- heavily doped GaAs (F-43m) with 3.12% substitution of Ga by B ([B] = 6.9×10²⁰ cm⁻³), neutral dopants arranged periodically, fixed undoped r2SCAN cell, without spin-orbit interaction: DFT (r2SCAN) (remark: not checked against measurements) position of the L conduction-band minimum relative to Ec before doping 0.409 eV, doping-induced shift of the L valley relative to the conduction band edge 0.052 eV
- gaseous Cu(acac)(thf), name: (acetylacetonato)(tetrahydrofuran)copper: ωB97M-V//ωB97X-D3(BJ) (remark: not checked against measurements; the double hybrid and the other functionals disagree) vertical ionization potential 6.84 eV
- Ruddlesden-Popper Sr5Ti4O13 with 1 Sn for Ti in 2 formula units, stress-free, space group C2, the ideal Ruddlesden-Popper cell's axes a ≤ b: r2SCAN+rVV10 (remark: this method missed its lab check; functionals disagree on whether it's polar) a-axis soft-mode frequency 40 1/cm, soft-mode wavenumber along b 43 1/cm, soft phonon frequency for polarization along c 147 1/cm, relative weight of the soft mode in the phonon part of the permittivity (E ∥ a) 0.14, relative contribution of the soft mode to the lattice dielectric constant along b 0.20, soft-mode fraction of the ionic dielectric constant along c 0.18
- single adatom of Fe at a step of type A (square microfacet) on Ni(111): transition-state theory on RPBE (remark: the same calculation in r2SCAN+rVV10 missed its lab check on barriers) hopping rate per path for step descent at 25 °C 68 s⁻¹, hopping rate per path for step descent at 100 °C 8700 s⁻¹, hopping rate per path for step descent at 250 °C 2.2e+06 s⁻¹, hopping rate per path for step descent at 400 °C 4.8e+07 s⁻¹